gaseous TiI4⁺ (doublet, cation of: titanium tetraiodide) was studied in ωB97X-D3(BJ), where its zero-point vibrational energy equals 0.094 eV, its lowest harmonic frequency equals 40 cm⁻¹ and its largest harmonic wavenumber equals 409 cm⁻¹.

Within ωB97X-D3(BJ), gaseous SbH2(NMe2)⁻ (doublet, anion of: (dimethylamido)dihydridoantimony) (remark: the ion is at best metastable) is found to have a zero-point vibrational energy of 2.498 eV.

Within ωB97X-D3(BJ), gaseous V(NEtMe)3⁺ (doublet, rearranged, cation of: tris(ethylmethylamido)vanadium) is found to have a zero-point vibrational energy of 9.116 eV.

Within ωB97X-D3(BJ), gaseous MoBr2(CO)2⁻ (doublet, anion of: dibromodicarbonylmolybdenum) is found to have a zero-point vibrational energy of 0.483 eV, a lowest harmonic frequency of 52 cm⁻¹ and a largest harmonic wavenumber of 2006 cm⁻¹.

Within ωB97X-D3(BJ), gaseous Sb2 (name: diantimony) is found to have a zero-point vibrational energy of 0.021 eV and a harmonic wavenumber (ω_e) of 335 cm⁻¹.

Within ωB97X-D3(BJ), gaseous RhCl(CO)⁺ (doublet, cation of: carbonylchlororhodium) is found to have a zero-point vibrational energy of 0.253 eV.

Within ωB97X-D3(BJ), gaseous Ti(vinyl)(OMe)3⁺ (doublet, cation of: trimethoxo(vinyl)titanium) is found to have a zero-point vibrational energy of 4.505 eV.

Within ωB97X-D3(BJ), gaseous Ge(OH)2⁻ (doublet, anion of: dihydroxogermanium) is found to have a zero-point vibrational energy of 0.687 eV, a lowest harmonic frequency of 54 cm⁻¹ and a largest harmonic wavenumber of 3861 cm⁻¹.

gaseous CHFClBr⁺ (doublet, cation of: bromochlorofluoromethane) was studied in ωB97X-D3(BJ), where its zero-point vibrational energy equals 0.572 eV, its lowest harmonic frequency equals 224 cm⁻¹ and its largest harmonic wavenumber equals 3190 cm⁻¹.

Within ωB97X-D3(BJ), gaseous Li(MeCp) (name: (methylcyclopentadienyl)lithium) is found to have a zero-point vibrational energy of 3.084 eV.

Within ωB97X-D3(BJ), gaseous In(SiH3)3⁺ (doublet, cation of: tris(silyl)indium) is found to have a zero-point vibrational energy of 2.019 eV.

gaseous Ge(vinyl)2⁺ (doublet, cation of: divinylgermanium) was studied in ωB97X-D3(BJ), where its zero-point vibrational energy equals 2.301 eV.

Within ωB97X-D3(BJ), gaseous SnMe3(OH) (name: hydroxotrimethyltin) is found to have a zero-point vibrational energy of 3.301 eV.

gaseous MoHF5⁻ (doublet, anion of: pentafluorohydridomolybdenum) was studied in ωB97X-D3(BJ), where its zero-point vibrational energy equals 0.480 eV, its lowest harmonic frequency equals 114 cm⁻¹ and its largest harmonic wavenumber equals 1931 cm⁻¹.

Within ωB97X-D3(BJ), gaseous SbEtCl2 (name: dichloro(ethyl)antimony) is found to have a zero-point vibrational energy of 1.857 eV.

Within ωB97X-D3(BJ), gaseous ZnPh2⁺ (doublet, cation of: diphenylzinc) is found to have a zero-point vibrational energy of 4.906 eV.

Within ωB97X-D3(BJ), gaseous FeMe⁻ (quintet, anion of: methyliron) is found to have a zero-point vibrational energy of 0.894 eV, a lowest harmonic frequency of 434 cm⁻¹ and a largest harmonic wavenumber of 3057 cm⁻¹.

gaseous SiHBr2 (name: dibromosilyl radical) was studied in ωB97X-D3(BJ), where its zero-point vibrational energy equals 0.284 eV.

Within ωB97X-D3(BJ), gaseous S(OH)(OiPr)⁻ (doublet, rearranged, anion of: hydroxo(isopropoxo)sulfur) is found to have a zero-point vibrational energy of 3.045 eV.

Within ωB97X-D3(BJ), gaseous Si3Cl8 (name: octachlorotrisilane) is found to have a zero-point vibrational energy of 0.479 eV.

Within ωB97X-D3(BJ), gaseous GeCl3Br⁺ (doublet, cation of: bromotrichlorogermane) is found to have a zero-point vibrational energy of 0.145 eV, a lowest harmonic frequency of 90 cm⁻¹ and a largest harmonic wavenumber of 544 cm⁻¹.

gaseous SeEt2⁻ (doublet, in loosely held pieces, anion of: diethylselenium) was studied in ωB97X-D3(BJ) (remark: the ion is at best metastable), where its zero-point vibrational energy equals 3.419 eV.

gaseous Ge(hmds) (name: (bis(trimethylsilyl)amido)germanium) was studied in ωB97X-D3(BJ), where its zero-point vibrational energy equals 6.278 eV.

gaseous PCl2⁻ (singlet, anion of: phosphorus dichloride) was studied in ωB97X-D3(BJ), where its zero-point vibrational energy equals 0.065 eV.

Within ωB97X-D3(BJ), gaseous TeCl(OiPr)⁻ (doublet, anion of: chloro(isopropoxo)tellurium) is found to have a zero-point vibrational energy of 2.668 eV.

Within ωB97X-D3(BJ), gaseous FeCl⁻ (quintet, anion of: iron monochloride) is found to have a zero-point vibrational energy of 0.018 eV and a harmonic wavenumber (ω_e) of 288 cm⁻¹.

gaseous P(SiH3)⁺ (doublet, rearranged, cation of: (silyl)phosphorus) was studied in ωB97X-D3(BJ), where its zero-point vibrational energy equals 0.657 eV, its lowest harmonic frequency equals 111 cm⁻¹ and its largest harmonic wavenumber equals 2439 cm⁻¹.

Within ωB97X-D3(BJ), gaseous Mo(C2Me2)(CO)4⁻ (doublet, anion of: (2-butyne)tetracarbonylmolybdenum) is found to have a zero-point vibrational energy of 3.197 eV.

Within ωB97X-D3(BJ), gaseous ZrMeF2⁺ (singlet, cation of: difluoro(methyl)zirconium) is found to have a zero-point vibrational energy of 1.041 eV, a lowest harmonic frequency of 38 cm⁻¹ and a largest harmonic wavenumber of 3111 cm⁻¹.

gaseous HfBr(NMe2)2 (name: bromobis(dimethylamido)hafnium) was studied in ωB97X-D3(BJ), where its zero-point vibrational energy equals 4.473 eV.

gaseous WCl5(NCMe)⁻ (triplet, anion of: (acetonitrile)pentachlorotungsten) was studied in ωB97X-D3(BJ), where its zero-point vibrational energy equals 1.457 eV.

gaseous SiOI2⁻ (doublet, anion of: diiodooxosilicon) was studied in ωB97X-D3(BJ), where its zero-point vibrational energy equals 0.138 eV.